Crystal, Symmetry, Method, Result
orthorhombic SmBaLiS3, Pnma, r2SCAN shifted to the HSE06 gap, refractive index at long wavelengths 2.26; electronic permittivity 5.09; refractive index at 589 nm 2.37; birefringence at long wavelengths 0.070; birefringence at 589 nm 0.090; onset of direct absorption at 1 per μm 3.17 eV
orthorhombic PuCe2N4, Pbam, r2SCAN shifted to the HSE06 gap, refractive index at long wavelengths 3.77; electronic permittivity 14.2; refractive index at 589 nm 3.08; birefringence at long wavelengths 0.135; birefringence at 589 nm 0.409; onset of direct absorption at 1 per μm 1.05 eV
triclinic Ti11Ba2O24, P1, r2SCAN shifted to the HSE06 gap, refractive index at long wavelengths 2.20; electronic permittivity 4.84; refractive index at 589 nm 2.27; birefringence at long wavelengths 0.130; birefringence at 589 nm 0.145; Abbe number 22
tetragonal NH4KI2, I4_1/amd, r2SCAN shifted to the HSE06 gap with spin–orbit coupling, refractive index at long wavelengths 1.71; electronic permittivity 2.93; refractive index at 589 nm 1.75; birefringence at long wavelengths 0.012; birefringence at 589 nm 0.012; Abbe number 25
monoclinic ThBeLaN3, P2_1/m, r2SCAN shifted to the HSE06 gap, refractive index at long wavelengths 2.65; electronic permittivity 7.01; refractive index at 589 nm 2.92; birefringence at long wavelengths 0.086; birefringence at 589 nm 0.205; onset of direct absorption at 1 per μm 1.98 eV
K3AsF6, P21/c, r2SCAN shifted to the HSE06 gap, refractive index at long wavelengths 1.53; electronic permittivity 2.33; refractive index at 589 nm 1.55; birefringence at long wavelengths 0.005; birefringence at 589 nm 0.006; Abbe number 39
Rb2MgH2F2, I4/mmm, r2SCAN shifted to the HSE06 gap, refractive index at long wavelengths 1.57; electronic permittivity 2.48; refractive index at 589 nm 1.59; birefringence at long wavelengths 0.036; birefringence at 589 nm 0.041; Abbe number 42
trigonal Bi2Ge2Se5, P-3m1, r2SCAN+rVV10 shifted to the HSE06 gap, refractive index at long wavelengths 4.76; electronic permittivity 22.6; refractive index at 589 nm 6.65; birefringence at long wavelengths 0.192; birefringence at 589 nm 0.133; onset of direct absorption at 1 per μm 1.17 eV
cubic ordered Sr0.25Ca0.75O, Pm-3m, r2SCAN shifted to the HSE06 gap, refractive index at long wavelengths 1.82; electronic permittivity 3.31; refractive index at 589 nm 1.85; Abbe number 41; onset of direct absorption at 1 per μm 5.10 eV; calculated onset above band gap 0.08 eV
orthorhombic MgZrO3 (magnesium zirconate), Pnma, r2SCAN shifted to the HSE06 gap, refractive index at long wavelengths 1.97; electronic permittivity 3.90; refractive index at 589 nm 2.01; birefringence at long wavelengths 0.038; birefringence at 589 nm 0.042; Abbe number 39
C10H13N3O3, P21, r2SCAN+rVV10 shifted to the HSE06 gap, refractive index at long wavelengths 1.93; electronic permittivity 3.71; refractive index at 589 nm 2.25; birefringence at long wavelengths 0.553; birefringence at 589 nm 1.128; onset of direct absorption at 1 per μm 2.52 eV
triclinic OsKH2Cl8, P-1, r2SCAN+rVV10 shifted to the HSE06 gap, refractive index at long wavelengths 2.01; electronic permittivity 4.05; refractive index at 589 nm 2.26; birefringence at long wavelengths 0.115; birefringence at 589 nm 0.220; onset of direct absorption at 1 per μm 2.35 eV
monoclinic OsAlCa2O6, P2_1/c, r2SCAN shifted to the HSE06 gap, refractive index at long wavelengths 2.21; electronic permittivity 4.89; refractive index at 589 nm 2.38; birefringence at long wavelengths 0.053; birefringence at 589 nm 0.122; onset of direct absorption at 1 per μm 2.62 eV
orthorhombic TaPuN3, Pnma, r2SCAN shifted to the HSE06 gap, refractive index at long wavelengths 3.54; electronic permittivity 12.5; refractive index at 589 nm 4.20; birefringence at long wavelengths 0.185; birefringence at 589 nm 0.322; onset of direct absorption at 1 per μm 1.54 eV
orthorhombic CuTmEuS3, Cmcm, r2SCAN shifted to the HSE06 gap, refractive index at long wavelengths 2.61; electronic permittivity 6.82; refractive index at 589 nm 2.49; birefringence at long wavelengths 0.178; birefringence at 589 nm 0.058; onset of direct absorption at 1 per μm 1.56 eV
Na2Sc2TeS6, C2/m, r2SCAN shifted to the HSE06 gap, refractive index at long wavelengths 2.68; electronic permittivity 7.18; refractive index at 589 nm 3.01; birefringence at long wavelengths 0.370; birefringence at 589 nm 0.582; Abbe number 5.1